Q: What does DFT (r2SCAN) give for tetragonal SrCaZr2O6 (No. 123) (using the SrCaTi2O6 cell parameters)?
A: The calculated band-gap energy is 4.08 eV.